crystal, case, method, remark, result
B-O bond-breaking reaction in wet etching of borosilicate glass (modeled as a BF2-OSi(OH)3 cluster) by aqueous H2PO4⁻, "3 further explicit waters, etchant at 1 mol/L, associative path", PBE0-D3(BJ)/SMD//B3LYP-D4, "this method missed its lab check; the change with temperature is unreliable; rough, as its top isn't a saddle", log10(k_Eyring/s⁻¹) per bond at 80 °C with 1 mol/L etchant 2.2; log10(k_Eyring/s⁻¹) per bond at 160 °C with 1 mol/L etchant 4.4
"breaking of the W-O bond in a cluster model of WO3, WO2(OH)-OWO2OH, on reaction with HF2⁻ in the aqueous phase", "4 further explicit waters, etchant at 1 mol/L, a path on which the metal first binds the new group", LC-ωPBE-D3(BJ)/SMD//B3LYP-D4, "this method missed its lab check; the change with temperature is unreliable; the metal has fewer neighbors than in many solids, so may react far more easily than its film; the metal may hold too few waters; ωB97M-V's barriers on metals are below measured ones; forms with a further bridge, which can be much lower, were left out", log10(k_Eyring/s⁻¹) per bond at 80 °C with 1 mol/L etchant 5.1
OH⁻ attack on SiH3–OSiH3 (molecular model of HSQ) in water with cleavage of the Si–O bond, "3 further explicit waters, etchant at 1 mol/L, associative path", PBE0-D3(BJ)/SMD//B3LYP-D4, this method missed its lab check; the change with temperature is unreliable, log10(k_Eyring/s⁻¹) per bond at 80 °C with 1 mol/L etchant 6.9
the aqueous cleavage of the Si-O bond of Si(OH)2F-OSi(OH)3 (a cluster model of SiO2) by H3PO4, "1 further explicit water, etchant at 1 mol/L, associative path", LC-ωPBE-D3(BJ)/SMD//B3LYP-D4, this method missed its lab check; the change with temperature is unreliable, log10(k_Eyring/s⁻¹) per bond at 80 °C with 1 mol/L etchant 3.2; log10(k_Eyring/s⁻¹) per bond at 160 °C with 1 mol/L etchant 3.0
tin silicate model compound SiF3-OSn(OH)3 undergoing Si–O cleavage by HF2⁻ in aqueous medium, "3 further explicit waters, etchant at 1 mol/L, associative path", ωB97M-V/C-PCM//B3LYP-D4, "this method missed its lab check; the change with temperature is unreliable; another path, with a much lower barrier, may be taken instead; the metal has fewer neighbors than in many solids, so may react far more easily than its film; the metal may hold too few waters; forms with a further bridge, which can be much lower, were left out", log10(k_Eyring/s⁻¹) per bond at 80 °C with 1 mol/L etchant 8.6
acid hydrolysis of the Nb–O bond in the Nb2O5 cluster model NbO(OH)2-ONbO(OH)2 by aqueous H3O⁺, "3 further explicit waters, etchant at 1 mol/L, hydrolysis", ωB97M-V/C-PCM//B3LYP-D4, "this method missed its lab check; the change with temperature is unreliable; the metal has fewer neighbors than in many solids, so may react far more easily than its film; the metal may hold too few waters; ωB97M-V's barriers on metals are below measured ones; forms with a further bridge, which can be much lower, were left out", log10(k_Eyring/s⁻¹) per bond at 80 °C with 1 mol/L etchant 8.1; log10(k_Eyring/s⁻¹) per bond at 160 °C with 1 mol/L etchant 9.1
aqueous cleavage of the Si-O bond of Si(NH2)3-OSiH3 (a cluster model of silicon oxynitride) by HO2⁻ (keeping its O-O bond), "3 further explicit waters, etchant at 1 mol/L, associative path", ωB97M-V/C-PCM//B3LYP-D4, "this method missed its lab check; the change with temperature is unreliable; probably overstates the barrier, as another protonated group would leave first", log10(k_Eyring/s⁻¹) per bond at 80 °C with 1 mol/L etchant 1.7
"attack of HF2⁻, accompanied by NH4⁺, that cleaves the Al–N bond of Al(OH)2(H2O)-NHAl(OH)2(H2O) (a molecular model of AlN) in water", "3 further explicit waters, etchant at 1 mol/L, its parts already together, a path on which the metal first binds the new group", r2SCAN-D4/SMD//B3LYP-D4, "this method missed its lab check; the change with temperature is unreliable; the metal has fewer neighbors than in many solids, so may react far more easily than its film; the metal may hold too few waters; ωB97M-V's barriers on metals are below measured ones; forms with a further bridge, which can be much lower, were left out", log10(k_Eyring/s⁻¹) per bond at 80 °C with 1 mol/L pre-associated etchant 6.5
F⁻ attack on SiF3-CH2CH2SiH3 (a cluster representing SiC or SiCO) with Si–C cleavage in water, "3 further explicit waters, etchant at 1 mol/L, associative path", ωB97M-V/C-PCM//B3LYP-D4, this method missed its lab check; the change with temperature is unreliable, log10(k_Eyring/s⁻¹) per bond at 80 °C with 1 mol/L etchant -5.8
splitting of the silicon model compound SiH(SiH3)2-SiH3 at the Si-Si bond by the OH⁻ anion in water, "6 further explicit waters, etchant at 1 mol/L, associative path", PBE0-D3(BJ)/SMD//B3LYP-D4, this method missed its lab check; the change with temperature is unreliable, log10(k_Eyring/s⁻¹) per bond at 80 °C with 1 mol/L etchant 2.0
aqueous cleavage of the Si-N bond of the silicon oxynitride cluster model Si(OSiH3)2(NH2)-NHSiH3 by F⁻ with NH4⁺, "3 further explicit waters, etchant at 1 mol/L, its parts already together, associative path", ωB97M-V/C-PCM//B3LYP-D4, this method missed its lab check; the change with temperature is unreliable; ωB97M-V's Si-N barriers are far below those from measured etch rates, log10(k_Eyring/s⁻¹) per bond at 80 °C with 1 mol/L pre-associated etchant 5.1
aqueous-phase scission of the indium–nitrogen bond in In(OH)2(H2O)-NHIn(OH)2(H2O) (a molecular model for InN) by HF, "3 further explicit waters, etchant at 1 mol/L, a path on which the metal first binds the new group", LC-ωPBE-D3(BJ)/SMD//B3LYP-D4, "this method missed its lab check; the change with temperature is unreliable; the metal has fewer neighbors than in many solids, so may react far more easily than its film; the metal may hold too few waters; ωB97M-V's barriers on metals are below measured ones; forms with a further bridge, which can be much lower, were left out", log10(k_Eyring/s⁻¹) per bond at 80 °C with 1 mol/L etchant 4.0
Hf–O bond cleavage of the Hf(OH)3–OTi(OH)3 cluster (a doped/mixed HfO2 model) by HF plus H3O⁺ in water, "3 further explicit waters, etchant at 1 mol/L, its parts already together, a path on which the metal first binds the new group", ωB97M-V/SMD//B3LYP-D4, "this method missed its lab check; the change with temperature is unreliable; the metal has fewer neighbors than in many solids, so may react far more easily than its film; the metal may hold too few waters; ωB97M-V's barriers on metals are below measured ones; forms with a further bridge, which can be much lower, were left out", log10(k_Eyring/s⁻¹) per bond at 80 °C with 1 mol/L pre-associated etchant 2.3
"breaking of the Mo-O bond in a cluster model of MoO3, MoO2(OH)-OMoO2OH, on reaction with HF2⁻ in the aqueous phase", "4 further explicit waters, etchant at 1 mol/L, a path on which the metal first binds the new group", PBE0-D3(BJ)/SMD//B3LYP-D4, "this method missed its lab check; the change with temperature is unreliable; the metal has fewer neighbors than in many solids, so may react far more easily than its film; the metal may hold too few waters; ωB97M-V's barriers on metals are below measured ones; forms with a further bridge, which can be much lower, were left out", log10(k_Eyring/s⁻¹) per bond at 80 °C with 1 mol/L etchant 8.6
hydrolysis of the Ge–Si bond in the SiGe cluster model Ge(SiH3)(OH)2-SiH3 by H2O in aqueous solution, "2 further explicit waters, in pure water, direct path with no adduct", ωB97M-V/C-PCM//B3LYP-D4, this method missed its lab check; the change with temperature is unreliable; ωB97M-V's barriers for Ge and SiGe are far above those from measured etch rates, decadic logarithm of the Eyring–Polanyi rate per bond in s⁻¹ at 80 °C in neat water -13.4; decadic logarithm of the Eyring–Polanyi rate per bond in s⁻¹ at 160 °C in neat water -10.1
F⁻ attack on a Sn(OH)-OSnOH cluster representing SnO with Sn–O bond rupture in aqueous medium, "3 further explicit waters, etchant at 1 mol/L, a path on which the metal first binds the new group", r2SCAN-D4/SMD//B3LYP-D4, "this method missed its lab check; the change with temperature is unreliable; the metal has fewer neighbors than in many solids, so may react far more easily than its film; the metal may hold too few waters; ωB97M-V's barriers on metals are below measured ones; forms with a further bridge, which can be much lower, were left out", log10(k_Eyring/s⁻¹) per bond at 80 °C with 1 mol/L etchant 9.2
F⁻ attack on a SiF3-NHCH3 cluster representing SiCN with Si–N bond rupture in aqueous medium, "3 further explicit waters, etchant at 1 mol/L, associative path", DLPNO-CCSD(T)/CBS//B3LYP-D4 plus ωB97M-V/SMD solvation, this method missed its lab check; the change with temperature is unreliable; ωB97M-V's Si-N barriers are far below those from measured etch rates, log10(k_Eyring/s⁻¹) per bond at 80 °C with 1 mol/L etchant 5.7
aqueous-phase silicon–nitrogen bond hydrolysis assisted by H3PO4 in silicon nitride modeled as the SiF3-NHSi(NH2)3 cluster, "3 further explicit waters, etchant at 1 mol/L, associative path", ωB97M-V/C-PCM//B3LYP-D4, this method missed its lab check; the change with temperature is unreliable; ωB97M-V's Si-N barriers are far below those from measured etch rates, log10(k_Eyring/s⁻¹) per bond at 80 °C with 1 mol/L etchant 8.6; log10(k_Eyring/s⁻¹) per bond at 160 °C with 1 mol/L etchant 7.6
the aqueous cleavage of the Ge-O bond of Ge(OH)3-OSiH3 (a cluster model of SiGe's oxide) by HF, "4 further explicit waters, etchant at 1 mol/L, associative path", ωB97M-V/C-PCM//B3LYP-D4, this method missed its lab check; the change with temperature is unreliable, log10(k_Eyring/s⁻¹) per bond at 80 °C with 1 mol/L etchant 5.5
the aqueous cleavage of the Si-Ge bond of SiH2(OH)-Ge(SiH3)3 (a cluster model of SiGe) by F⁻, "3 further explicit waters, etchant at 1 mol/L, associative path", LC-ωPBE-D3(BJ)/SMD//B3LYP-D4, this method missed its lab check; the change with temperature is unreliable; ωB97M-V's barriers for Ge and SiGe are far above those from measured etch rates, log10(k_Eyring/s⁻¹) per bond at 80 °C with 1 mol/L etchant 4.9
"breaking of the Ge-Se bond in a cluster model of GeSe, GeH2(OH)-SeGeH3, on reaction with OH⁻ in the aqueous phase", "3 further explicit waters, etchant at 1 mol/L, direct path with no adduct", PBE0-D3(BJ)/SMD//B3LYP-D4, this method missed its lab check; the change with temperature is unreliable, log10(k_Eyring/s⁻¹) per bond at 80 °C with 1 mol/L etchant 5.5
"aqueous oxidation of the Si-Ge bond of Si(OH)-Ge at a corner of a ten-atom cage cut from silicon and capped with H, as on a (111) face, with Si elsewhere (a cluster model of SiGe) by H2O2", "3 further explicit waters, etchant at 1 mol/L, multistep oxidation", PBE0-D3(BJ)/SMD//B3LYP-D4, this method missed its lab check; the change with temperature is unreliable; ωB97M-V's barriers for Ge and SiGe are far above those from measured etch rates, log10(k_Eyring/s⁻¹) per bond at 80 °C with 1 mol/L etchant -1.0
"breaking of the Si-N bond in a cluster model of SiCN, Si(OH)3-N(CH3)SiH3, on reaction with OH⁻ in the aqueous phase", "3 further explicit waters, etchant at 1 mol/L, associative path", LC-ωPBE-D3(BJ)/SMD//B3LYP-D4, this method missed its lab check; the change with temperature is unreliable; ωB97M-V's Si-N barriers are far below those from measured etch rates, log10(k_Eyring/s⁻¹) per bond at 80 °C with 1 mol/L etchant 3.2
aqueous-phase oxidation of SiH2(GeH3)-GeH3 (a model cluster for SiGe) with H2O2 at the Si-Ge bond, "no further explicit waters, etchant at 1 mol/L, one-step oxidation", r2SCAN-D4/SMD//B3LYP-D4, this method missed its lab check; the change with temperature is unreliable; another saddle is lower in this method; ωB97M-V's barriers for Ge and SiGe are far above those from measured etch rates, log10(k_Eyring/s⁻¹) per bond at 80 °C with 1 mol/L etchant -11.6